formula	theory	remark	hopping diffusion barrier in the easiest direction [eV]
Pd_1 on monolayer MoTe₂	rev-vdW-DF2	the same calculation in r2SCAN+rVV10 missed its lab check on barriers	0.423